tetragonal NbAl3 in I4/mmm, Cl hopping between interstitial positions, in the slowest direction, along [001] / r2SCAN + harmonic transition-state theory (remark: not checked against measurements; most of the impurity would be trapped at vacancies, so a measured diffusivity would be lower) / common logarithm of the diffusion constant in m² s⁻¹ at 100 °C: -21.8 / common logarithm of the diffusion constant in m² s⁻¹ at 400 °C: -15.1 / common logarithm of the diffusion constant in m² s⁻¹ at 800 °C: -12.0 / Arrhenius activation energy Ea of diffusion at 400 °C: 1.11 eV / base-10 logarithm of the Arrhenius prefactor for diffusion in m²/s at 400 °C: -6.8
beta-Ga2O3 in C2/m, Be–Be complex (Be_Ga–Be_Ga), charge -1, spin 1/2, on the Ga site with 4 O at a mean 1.84 Å and the Ga site with 4 O at a mean 1.84 Å, about Cs symmetry, nucleus: Ga with 6 O at 1.92 to 2.12 Å, 2.12 Å from the atom with the most spin / PBEsol on HSE06 geometries (remark: the sign means little, as η is near 1) / ⁶⁹Ga quadrupole coupling constant: 12.8 MHz
InGaZnO4 (amorphous, quench rate = 3 K/ps), O atom (bonded to 1 In, 1 Ga and 1 Zn; 2.90 Å from the defect) at interstitial H (charge +1; as a hydroxyl; nearest metals Zn at 2.3 Å, Zn at 2.4 Å, Zn at 2.5 Å, Ga at 2.6 Å and In at 2.9 Å) / DFT (r2SCAN) (remark: not checked against measurements; a learned potential made the glass; includes a lasting rearrangement of the glass; without the cell's charged background, about 0.2 eV higher per unit of positive charge; with the core hole its sign may differ) / initial-state O 1s core-level shift (CLS) from the mean O binding energy in the defect-free film: -0.41 eV / initial-state O 1s core-level binding energy shift relative to the same atom in the defect-free structure: -0.12 eV
monoclinic HfO2, Nb–Si complex (Nb_Hf–Si_Hf), in its lowest form at each charge / hybrid DFT (HSE06) (remark: the supercell may bias an open shell's anisotropy; not checked against measurements) / ε(+1/0) − E_VBM at ΔV/V = -1.5% (hydrostatic): 4.133 eV / ε(+1/0) − E_VBM at ΔV/V = +1.5% (hydrostatic): 3.998 eV / CTL (+1/0) referenced to the valence band edge, -2% in-plane biaxial strain on (001): 4.216 eV / CTL (+1/0) referenced to the valence band edge, +2% in-plane biaxial strain on (001): 3.981 eV / Fermi level above EV at which the stable charge state changes between +1 and 0, at -1% strain under uniaxial stress along [100]: 4.124 eV / Fermi level above EV at which the stable charge state changes between +1 and 0, at +1% strain under uniaxial stress along [100]: 3.989 eV
the gas-phase ion-pair formation e⁻ + W(NMe2) → W⁻ + NMe2⁺ (rearranged) + e⁻ / ωB97M-V//ωB97X-D3(BJ) (remark: not checked against measurements) / thermodynamic threshold energy at 0 K: 8.29 eV
gaseous GaClI2, name: chlorodiiodogallium / binary-encounter-Bethe (BEB) theory on G0W0 levels//ωB97X-D3(BJ) (remark: not checked against measurements) / σ_ion (total, electron impact, 100 eV): 15.3 Å² / σ_ion (total, electron impact, 200 eV): 11.6 Å² / σ_ion (total, electron impact, 500 eV): 6.70 Å² / σ_ion (total, electron impact, 1000 eV): 4.08 Å²
aqueous-phase Si–Br bond breaking by F⁻ attack on a Si(SiH3)3–Br cluster representing silicon after halogen etching, 4 further explicit waters, etchant at 1 mol/L, associative path / ωB97M-V/SMD//B3LYP-D4 (remark: this method missed its lab check) / Gibbs free energy of the intermediate (adduct) relative to the separated reactants at 25 °C: -40.2 kJ mol⁻¹ / ΔG of the product complex vs. separated reactants (25 °C): -45.5 kJ mol⁻¹
fluorinated α-Al2O3 (0001) surface bearing 15.3 bridging F atoms/nm², recoil ejection of Al from the surface, kick along the outward normal to the Al atom, which has 6 Al-O bonds to the surface and lies 2.89 Å below the highest atom, 1.37 nm² cell at 0 K, one trajectory after a recoil of 16.96 eV / r2SCAN molecular dynamics / potential energy gained by the system at time 50.58 fs: 11.73 eV / potential energy gained by the system at time 80.56 fs: 12.22 eV / potential energy gained by the system at time 107.56 fs: 13.21 eV / potential energy gained by the system at time 128.56 fs: 12.19 eV / potential energy gained by the system at time 143.55 fs: 13.34 eV
saddle point for the gas-phase Mo(OH)2Cl3 + H2O → Mo(OH)3Cl2 + HCl protonolysis reaction, doublet path / ωB97X-D3(BJ) / H···Cl separation in the nascent bond: 1.41 angstrom / Mayer bond order (MBO) of the H–Cl bond being formed: 0.69
perovskite SrZrO3 with 1 Bi for Sr and 1 Na for Sr in 8 formula units, lowest arrangement found, stress-free, space group Pm, pseudocubic axes a ≤ b ≤ c, single domain at 0 K and fixed strain / DFT (LDA) (remark: the same calculation in r2SCAN+rVV10 missed its lab check; a very soft mode makes the permittivity uncertain along one axis; functionals give different space groups; the cell is polar, so this may be a frozen ferroelectric's response) / mean zero-frequency dielectric permittivity ε(0): 49.7 / static dielectric constant ε0 in the a direction: 40.3 / static dielectric constant along b: 61.3 / static permittivity parallel to the c axis: 47.5
an extra Au atom in amorphous Si2N2O, charge -1, Fermi level at mid-gap, mean over cells' lowest sites / DD-PBE0 on r2SCAN geometries (remark: not checked against measurements; a learned potential made the glass) / solution energy with a gas-phase Au atom as reference: -0.72 eV
Au on 1L 1T-HfS2 (one adsorbed atom) / DFT (PBEsol) (remark: the same calculation in r2SCAN+rVV10 missed its lab check on barriers) / activation energy for adatom hopping along the easiest direction: 0.235 eV
interstitial Si in the subsurface of Al-terminated Al3Ti(110), 1.4 Si atoms/nm², most stable site 2.15 to 5 Å deep / rev-vdW-DF2 (remark: this method missed its lab check on pure metals; metastable, as a structure with a displaced host atom lies over 1 eV lower; reference state: metastable, as a structure with a displaced host atom lies lower) / energy relative to the adsorbed state Si*: 1.39 eV
an extra W atom in amorphous Si4O5N2, charge +2, Fermi level at mid-gap, mean over cells' lowest sites / DFT (r2SCAN) (remark: not checked against measurements; a learned potential made the glass) / solution energy with respect to elemental bulk W: 5.97 eV / solution energy with a gas-phase W atom as reference: -1.96 eV
4H-SiC, Mg–O complex (Mg_Si–O_i), 4H polytype, charge -1, spin 1/2, on the quasi-cubic site of Si, about Cs symmetry, nucleus: C with 1 O at 1.35 Å, 2 Si at 1.81 Å and 1 Mg at 2.34 Å, with the most spin / DD-PBE0 on HSE06 geometries / isotropic ¹³C hyperfine coupling constant: 67.4 MHz / ¹³C anisotropic hyperfine parameter b (A∥ = a + 2b): 63.8 MHz / atomic spin population (Voronoi partitioning): 0.628 electrons
low-cristobalite SiO2(101) (single-silanol coverage: 4.9 nm⁻²), band of the Hf-C stretch of CH3 bonded to Hf (mixed with the torsion of OH bonded to Si; one mode per cell) at the reacting site after the step O-H* + Hf(MeCp)2Me(OMe) → O-Hf(MeCp)2Me* + MeOH, 1.6 nm² cell / DFT (PBEsol) (remark: not checked against measurements; the product may have lower forms) / IR intensity per cell with the field normal to the surface: 1.1 km/mol
the reaction Hf(cyclo[CCHCHCHCH])Cp(NH)Cl* → Hf(cyclo[CCHCHCHCH])(NH)Cl* + (Cp)* on Hf/N-terminated HfN(100) / r2SCAN+rVV10//rev-vdW-DF2 (remark: the same calculation in rev-vdW-DF2 missed its lab check) / ETS − EIS, with the adsorbed reactant as initial state: 1.50 eV
amorphous In-Ga-Zn oxide (In:Ga:Zn = 2:1:2), O atom (neighbours Zn at 2.01 Å (which has 4 O), In at 2.03 Å (4 O), In at 2.10 Å (5 O)), defect-free, quenched sample 6, 1 eV broadening, energy scale calibrated to ZnO's measured peak / r2SCAN with half a core hole (remark: such values missed their lab check; a learned potential made the glass) / energy position of peak 5 of 5 in the O K-edge X-ray absorption near-edge structure: 546.4 eV
amorphous oxide of In and Zn in the atomic ratio 5:1, O atom (bonded to 3 In; 2.87 Å from the defect) at an O vacancy holding two H (charge +2; as one H on metal and a hydroxyl; the missing O was bonded to 3 In; nearest metals In at 1.9 Å, In at 2.2 Å, In at 2.7 Å, In at 3.1 Å and In at 3.3 Å) / LAK on r2SCAN geometries (remark: such values missed their lab check; a learned potential made the glass) / C_Q(¹⁷O): 5.30 MHz
bare wurtzite ZnO(10-10), ordered monolayer of the thiol C6H5F9S (R-SH → RS* + H*, R = 1H,1H,2H,2H-perfluorohexyl, H* on a surface anion), 1.99 molecules per nm², 1 per cell / r2SCAN+rVV10 on rev-vdW-DF2 geometries (remark: this kind of calculation missed its lab check; such changes were mostly too negative) / work function shift ΔΦ on coating (vacuum-level step, excluding band bending): -0.07 eV
molybdenum-doped In2O3 (Ia-3) containing 9.5×10²⁰ cm⁻³ of substitutional Mo_In (3.12% of that sublattice), periodic array of neutral dopants, site beside 6 O, at the undoped r2SCAN lattice, site symmetry -3, no spin-orbit coupling / LAK on r2SCAN geometries (remark: not checked against measurements; another form is close in energy, and other methods may prefer it; one dopant per cell can't show mixed charge states; dopant states pin the Fermi level, so the carrier count is an estimate) / ratio of free-electron concentration to dopant concentration: 0.12
aqueous conversion of [Cu(C2H4NO2)(H2O)] (distorted T-shaped, singlet, ligand bound by 1 O on N and 1 carbonyl O, protonated at amide N) to [Cu(C2H4NO2)(H2O)] (linear, singlet, ligand bound by 1 amide N, protonated at O on N), ligand, in any protonation state: acetohydroxamate / r2SCAN-D4/SMD//B3LYP-D4 with no outer waters (remark: not checked against measurements) / change in standard Gibbs free energy at 25 °C: -1.4 kJ mol⁻¹
gaseous CrO2HEt, name: ethylhydridodioxochromium / G0W0@ωB97X-D3(BJ)//ωB97X-D3(BJ) (remark: not checked against measurements) / IE of occupied level 7, numbered from the top with degenerate levels merged: 13.8 eV / IE of occupied level 8, numbered from the top with degenerate levels merged: 14.1 eV / IE of occupied level 9, numbered from the top with degenerate levels merged: 14.2 eV / IE of occupied level 10, numbered from the top with degenerate levels merged: 15.3 eV / IE of occupied level 11, numbered from the top with degenerate levels merged: 16.5 eV / IE of occupied level 12, numbered from the top with degenerate levels merged: 17.2 eV
near-interface O vacancy complexed with 2 H atoms at a-Al2O3/β-Ga2O3(-201), 3.3 Å into the β-Ga2O3 from interface 1 / hybrid DFT (HSE06) (remark: one site in one model; one charge is only metastable; the passivant doesn't stay bonded at the defect; includes a wider rearrangement of the stack; its depth differs with its charge; this method missed its lab check) / ε(+3/+2) above the β-Ga2O3 valence band maximum: -0.28 eV
rhombohedral BaTiO3 in R3m, Li-for-Ti substitution, with the pure elements as reservoirs / rev-vdW-DF2 with HSE06 band edges (remark: not checked against measurements) / defect formation enthalpy with the Fermi energy at midgap: 5.86 eV / stable charge state q at midgap EF: -3 e
amorphous-phase Y2O3, reaction Y-O + NH3 → Y-NH2 + H-O of one molecule with one Y-O bond, at one 2.33 Å bond picked for a low product, with the attacked Y bonded to 7 O, and the leaving O to 4 Y at angles of 103°, 132° and 139° to the bond, in the product / r2SCAN+rVV10 (remark: a learned potential made the glass; other bonds change too) / internuclear distance r between the attacked yttrium and the leaving oxygen: 5.82 angstrom / distance of the molecule's nitrogen atom from the attacked yttrium atom: 2.50 angstrom / r(N_mol···H_transferred): 5.72 angstrom / internuclear distance r from the migrating H to the leaving-group O: 1.01 angstrom
transfer of CH2CHCHCH2 from adsorbed Rh(CH2CHCHCH2) to the Rh(100) surface, leaving a Rh adatom / rev-vdW-DF2 (remark: this method puts whole depositions too far uphill) / energy change of the surface reaction, each species adsorbed on its own: -0.13 eV
amorphous oxide of In and Ga in the atomic ratio 3:1, In atom (neighbours O at 2.08, 2.09, 2.10, 2.14 and 2.20 Å; nearest metal In at 3.16 Å; 4.67 Å from the defect) at an O vacancy (charge +1; the missing O was bonded to 2 In and 1 Ga; nearest metals Ga at 1.7 Å, In at 2.3 Å, In at 2.4 Å, In at 3.1 Å and Ga at 3.5 Å) / DFT (r2SCAN) (remark: a learned potential made the glass; this form is never the stable one in HSE06) / s-projected atomic spin population (PAW sphere): 0.002 electrons / p-projected spin density integrated over the atomic PAW sphere: 0.001 electrons / d spin density integrated over the atom's PAW sphere: 0.001 electrons
O vacancy near the interface of nitrided SiO2 on 4H-SiC(11-20), 3.4 Å into the amorphous SiO2 from interface 1, at a site bonded to 2 Si / hybrid DFT (HSE06) (remark: one site in one model; shallow levels aren't counted) / stable charge state q for all Fermi levels in the 4H-SiC gap: 0.00 e
NbC in Fm-3m, Mn migration by the vacancy mechanism, on C's site, paired with a vacancy of C / RPBE on r2SCAN geometries (remark: the same calculation in r2SCAN missed its lab check; the ideal crystal is unstable in this method) / Q at fixed vacancy concentration: 1.66 eV
the gas-phase dissociative electron attachment e⁻ + ScCp2Br → ScCpBr⁻ + Cp / B2GP-PLYP-D3(BJ)//ωB97X-D3(BJ) (remark: not checked against measurements; a ground state's spin is unsure) / thermodynamic threshold energy at 0 K: 3.88 eV
reaction Ru(CH3)Cp(CO)2* → Ru(CH3)(CO)2* + (Cp)* on Ru(0001) precovered with 10.1 O per nm², 1.59 nm² cell / harmonic transition-state theory on RPBE//rev-vdW-DF2 (remark: DFT didn't follow the whole path; may be too fast, as any rise to the separated fragments isn't counted) / log10(reaction probability per collision from the gas) at 300 °C, site blocking by the layer ignored: -31.0